DFT results

compound  symmetry  functional  E_form [eV/atom]
AlSi₂B₄O₅N₄(OH)  P1̄  HSEsol  -2.2
NiCoO₂  C2/m  r2SCAN  -1.1
MnGa₃Nb₁₁WO₃₆  P1  r2SCAN  -2.6
Ba₇Ca₁₆HgBr₄₈  Cm  r²SCAN0  -2.4
Sb₄TeSe₅  P2/m  r²SCAN+rVV10  -0.2
Ba₁₃Au₁₄Sb₁₄  P3̄  r2SCAN  -1.0
Mg₄Ti₃N₆  R3  r2SCAN  -1.4
GaSnF₇  Imma  r2SCAN  -2.7
Ce2Y2FeCo3Si4  Cmm2  r2SCAN  -0.6
ZnAlPSe  P3m1  r²SCAN+rVV10  -0.8
In₃AlP₄  P4̄3m  r2SCAN  -0.5
Ba2LuScH2O4  I4/mmm  r2SCAN  -2.7
CsLaRu4As4  P4mm  r2SCAN  -0.5
Ag₂MgSn₂Cl₈  C2/m  r²SCAN+rVV10  -1.2
Bi2ThO4Te  P4/mmm  r²SCAN+rVV10  -2.2
Nb₇V₈AsO₃₂  P1  r²SCAN+U  -2.7
NaHf₂Ta₄Bi₂  Pmmm  r2SCAN  0.0
CaCoSi  P4/nmm  r²SCAN+rVV10  -0.5
Ca₁₀Sb₂Te₇  I4̄m2  r²SCAN+rVV10  -1.7
Sr₈Ca₈Y₇Ru₈O₄₅(BO₃)  P1  r2SCAN  -2.7
CaBi₂Ta₂O₉  Cmc2₁  r2SCAN  -2.6
RbBa₂La₁₈Cu₃₂Au₆  R3̄m  r2SCAN  -0.3
Y₂C₂Te  I4₁/amd  r²SCAN+rVV10  -0.9
ScFe₂Rh₄Hg₂H  I4/mmm  r2SCAN  -0.3